crystal  symmetry  case  functional  result
Ba7Mn6O19  C2/m  -  r2SCAN  total magnetic moment per atom 0.00 μB per atom
CuAg  P4/nmm  (001) face  r2SCAN  surface formation energy 1.00 J/m^2